Calculated properties

## V_O + F near the interface of a-HfO2 on a-Al2O3, 0.9 Å into the amorphous Al2O3 from interface 1
DFT-HSE06 results
remark: one site in one model; a lower structure may be missing; not checked against measurements
E_b (positive if bound) vs. interstitial F 5.5 Å into amorphous Al2O3, E_F at the valence band maximum of amorphous HfO2: 2.81 eV
E_b(F) referenced to F interstitial 5.5 Å inside a-Al2O3, bound > 0, E_F = midgap of a-HfO2: 2.81 eV